First-principles data

We ran r²SCAN+rVV10 on an adatom of As on free-standing monolayer 2H-WS2 and found that its stable defect charge q (EF = midgap) is 0.00 e.